PBEsol gives ScHfNbO6 [No. 163] a hole effective mass (harmonic mean over directions) of 1.088 mₑ, a shear modulus (VRH average) of 86.71 GPa, a VRH Young's modulus of 223.3 GPa, an elastic modulus C11 of 348.2 GPa and an elastic modulus C12 of 163.8 GPa. r2SCAN predicts that Cu2CdSiTe3Se [No. 8] has a hole effective mass (harmonic mean over directions) of 0.216 mₑ. PBEsol+D3(BJ) predicts that Al2Se2S [No. 8] has a hole effective mass (harmonic mean over directions) of 0.836 mₑ. PBEsol gives MgZn2WO6 [No. 146] a hole effective mass (harmonic mean over directions) of 1.887 mₑ, a shear modulus (VRH average) of 72.86 GPa, a VRH Young's modulus of 188.4 GPa, an elastic modulus C11 of 268.6 GPa and an elastic modulus C12 of 116.5 GPa.